Calculated properties

## NaPb2BiTe4 (space group P2/m)
r²SCAN+rVV10 results
energy of formation: -0.53 eV per atom

## Li4Mg2Al5H5 (space group R-3m)
r²SCAN+rVV10 results
spin polarisation of the current, negative for the minority spin: 0.0 %
root-mean-square Fermi velocity: 8.10 10⁵ m/s
lowest plasma frequency of any direction: 0.61 eV
resistivity times mean free path: 18.1 10⁻¹⁶ Ω m²
resistivity times mean free path, along the best axis: 12.2 10⁻¹⁶ Ω m²
resistivity times mean free path, along the worst axis: 534.0 10⁻¹⁶ Ω m²

## Li2CaTeI2 (space group R3m)
r²SCAN+rVV10 with independent particles and HSE06's gap results
electronic permittivity by independent particles: 4.08
Abbe number: 16.9
spread of the onset of absorption between polarisations: 0.00 eV
absorption coefficient at 589 nm: 0.00 per μm

## LiAuF4 (lithium tetrafluoroaurate) (space group P42/m)
r²SCAN results
electronic permittivity by r2SCAN: 2.40